r2SCAN meta-GGA predicts that Si: the Si(001) surface with 2 Br and 1 H added, and 2 Si removed, structure 24d6bf has an E − E_initial of 0.03 eV.

PBEsol predicts that HfO2: polar orthorhombic HfO2 with 1 Al and 3 H added, and 1 Hf removed, structure 3a87b3 has an E − E_initial of -0.50 eV.